At the PBEsol on HSE06 geometries level, a lattice vacancy complexed with the H interstitial in diamond cubic silicon (space group Fd-3m, #227) (charge 0, spin 1/2, about Cs symmetry, nucleus: Si with 4 Si at 2.34 to 2.38 Å, 5.95 Å from the atom with the most spin, mean of 2 alike) (remark: the isotropic part lacks core polarization) shows a Fermi-contact hyperfine coupling a for silicon-29 of -13.7 MHz and a silicon-29 dipolar hyperfine coupling constant (A∥ − A_iso)/2 of -3.25 MHz.